Calculated properties

Calculations on an H atom (of a hydroxyl; nearest O at 0.966 and 2.26 Å; its O has Zn at 2.02 Å (which has 3 O), Zn at 2.14 Å (5 O), In at 2.37 Å (6 O)) at interstitial H (charge -1; as a hydroxyl; nearest metals Zn at 2.5 Å, Ga at 2.7 Å, Zn at 2.7 Å, In at 2.8 Å and Zn at 2.8 Å) in a-InGaZnO4 with HSE06 on r2SCAN geometries (remark: such values missed their lab check, which had only other elements; a learned potential made the glass; metals trap two of the electrons, and in HSE06 such forms are almost never as stable as charge +1; includes a lasting rearrangement of the glass) yield a C_Q (e²qQ/h) of ²H of 0.306 MHz and an electric field gradient asymmetry parameter of 0.02.